Computed values

Formula	Case	Theory	Remark	avg. ICOHP(Si–Si) of intact backbonds before modification (lifted surface Si bound to 1 added Cl) [eV]	ICOHP_avg of the unbroken back bonds to Si following modification (raised surface Si bearing 1 added Cl) [eV]
Si(111) terminated with 1 ML Cl (one per top Si atom) and carrying an extra 10.4 Cl/nm²	surface area of 1.15 nm² per cell	r²SCAN+rVV10	a rebuilt layer, which a real surface needn't reach; from a provisional projection	-5.52	-5.41